Crystal & Space group & Functional & E$_{form}$ [eV/atom] \\
\hline
Ti$_5$In$_3$ & P6$_3$/mcm & r²SCAN & -0.14 \\
TlIn2P3S12 & C2 & r²SCAN+rVV10 & -0.42 \\
Cs4Cu2Cd5S8 & C2 & r²SCAN & -0.96 \\
K$_3$BaCoHf$_4$O$_{12}$ & P3m1 & r²SCAN+rVV10 & -3.02 \\
LaInN2 & I-42d & r²SCAN & -0.72 \\
Tm$_5$Lu$_3$O$_{12}$ & R-3 & r²SCAN & -3.96 \\
ZnGaAsS & Pmm2 & r²SCAN+rVV10 & -0.67 \\
TiNb$_2$O$_6$ & P321 & r²SCAN & -2.92 \\